DFT results

Crystal, Space group, System, Theory, Remark, Result, measured
HfRhPt, P63/mmc, -, HSE12s, -, V/N 16.2 Å³/atom, -
InGaZnO4, "R3m, rhombohedral", -, SevenNet-0 (machine-learned potential), -, ΔEf -1.68 eV per atom, -
NaLi3Be2TeS3, Cm, -, DFT (r2SCAN), -, orientationally averaged effective hole mass (harmonic average) 0.782 m_e; highest Γ-point phonon frequency of the simulation cell 602.8 1/cm, -
CsHgInBr6, "P312, trigonal", -, hybrid DFT (HSE06), -, "calculated direct gap Eg,dir 3.382 eV", -
Li2CdSiSe2Te2, "Fmm2, orthorhombic", -, r2SCAN+D3(BJ), -, static dielectric constant 8.7, -
AlN, Fm-3m, "+1.6% uniaxial strain along [111], other dimensions held", MEAM (force field), -, strain energy Es 4.232 meV atom⁻¹; uniaxial stress (tension positive) 9.760 GPa, -
FePd, "I41/amd, tetragonal", "ε_biax = +1% in the (001) plane, all other strains zero", DFT (r2SCAN), -, density of electronic states g(E) within roughly 0.2 eV on either side of the Fermi level 0.920 states/eV per atom; ⟨vF⟩ 3.107 10⁵ m/s; degree of spin polarisation around EF -72.56 %; maximum local spin moment 3.299 μB; strain energy Es 3.264 meV atom⁻¹; mean in-plane stress (negative in compression) 3.654 GPa, "unstrained FePd (CuAu type, P4/mmm): ordered moment 2.9 μB (for Fe, ordered state)"
Cu2Al7, P-31m, on the lattice of Ag2Al7, DFT (PBEsol), -, calculated Eg 0.00 eV, -
NaScTiPbO6, R3, -, DFT (r2SCAN), doubtful, orientationally averaged effective hole mass (harmonic average) 1.768 m_e, -
Ba2Cd3Ag, R-3m, -, SevenNet-l3i5 (machine-learned potential), -, bulk modulus 26 GPa, -
Y4SeS5, P-1, -, DFT (r2SCAN), -, calculated Eg 1.98 eV, -
BaPt2Zn4, "I4/mmm, tetragonal", -, MACE-MPA-0 (machine-learned potential), -, "elastic constant C44 19.12 GPa; VRH Poisson's ratio 0.360; speed of sound (longitudinal, polycrystalline) 3.528 km/s; vt (polycrystal) 1.652 km/s; θD^el 210.1 K", -
Hf4RhCd, "P4/mmm, tetragonal", fixed Hf4RhIn cell, hybrid DFT (HSE06), -, calculated Eg 0.00 eV, -
BaPd3Ga2, "P6/mmm, hexagonal", -, DFT (LDA), -, V/N 18.2 Å³/atom, -
Ag6In, "C2/m, monoclinic", -, MACE-MPA-0 (machine-learned potential), -, "Voigt–Reuss–Hill shear modulus 21.87 GPa; aggregate Young's modulus Y (VRH) 59.82 GPa; VRH Poisson's ratio 0.368; speed of sound (longitudinal, polycrystalline) 3.279 km/s; vt (polycrystal) 1.498 km/s; θD^el 189.9 K", -
In2Ga2PSbN2, "Pm, monoclinic", -, DFT (PBEsol), -, vt (polycrystal) 2.348 km/s; θD^el 293.7 K, -